Simulation summary

PBEsol gives V2NbCu3 (space group P4/mmm) a formation energy of 0.1 eV/atom. PBEsol gives HgCdBe6S8 (space group F-43m) a formation energy of -0.8 eV/atom. WC gives Cd3SeTe2 (space group I4/mmm) a formation energy of -0.3 eV/atom. PBEsol predicts that NiPt6Co4Fe (space group Pmm2) has a formation energy of -0.1 eV/atom. LDA predicts that In4CuO7 (space group C2/m) (remark: doubtful: it includes the strain energy of another functional's geometry) has a formation energy of -1.5 eV/atom. SOGGA gives Al3Pt2SrBa (space group Cm) (remark: doubtful: it includes the strain energy of another functional's geometry) a formation energy of -0.7 eV/atom. rMS-RPBEl predicts that AgPd3Hf2 (space group P4mm) has a formation energy of -0.7 eV/atom. SOGGA11 gives CoFeSi (space group P3m1) (remark: doubtful: it includes the strain energy of another functional's geometry) a formation energy of -0.2 eV/atom.